DFT results

Formula; Space group; Method; Remark; Energy of formation [eV/atom]; measured
B20 PtAl; -; TM; doubtful: it includes the strain energy of another functional's geometry; -0.99; formation enthalpy = -47.95 kcal/mol (298 K)
Ca2Pt3Cu; R-3m; hybrid DFT (HSE06); -; -0.88; -
Cu2ZnPbSe4; I-4; PET-OMat-S (machine-learned potential); -; -0.33; -
Pb3Cd2S2Se3; R3m; DFT-LDA; doubtful: it includes the strain energy of another functional's geometry; -0.51; -